Calculated properties

Formula	Symmetry	Case	Functional	Result	lab value
Rb₃SbSe₃	P2₁3, #198	-	G0W0 from r2SCAN	calculated fundamental band gap from G₀W₀ 4.07 eV	-
rock-salt GaTe	-	-	r2SCAN+rVV10	E_form -0.23 eV atom⁻¹	GaTe (C2/m): formation enthalpy -78.8 kJ/mol (298 K, calorimetry)
Rh₄Ce₃Si₄	Immm, #71	(112) surface plane	r2SCAN	workfunction 3.46 eV	-
Zn₄Ag₇Mg	P-1, #2	(120) surface plane	r2SCAN	workfunction 4.48 eV	-
beta-LiAsSe₂	-	neutral selenium vacancy, Se-rich limit	r2SCAN	formation enthalpy 1.06 eV	-
Bi4O4Se3	Amm2	P on Se's site	the study of a defect (r2SCAN, against HSE06's band edges)	defect formation energy for a midgap Fermi level, minimized over the allowed atomic chemical potentials 6.30 eV	-
In₂Mg₃Cl₈	C2/m, #12	-	r2SCAN+rVV10	STH level depth 2.32 eV; self-trapping energy for holes 0.98 eV; hole polaron migration barrier 0.418 eV	-
Pd₅La	P6/mmm, #191	-	r2SCAN	net magnetic moment μ 0.00 Bohr magnetons per atom	-
SnGeS2	Pmc21	-	r2SCAN	average volume per atom 23.6 Å3/atom	-
ZnNd₂Si₃	Imm2, #44	-	r2SCAN	density ρ 5.88 g/cm³; formation energy with respect to competing phases -19 meV/atom; density of states at the Fermi level 0.17 per eV per atom	-
OsRe₂Ti₃Si₃	Amm2, #38	-	r2SCAN	average volume per atom 14.2 Å3/atom	-
CrTeSe	P3m1, #156	-	r2SCAN+rVV10	net magnetic moment μ 0.83 Bohr magnetons per atom	-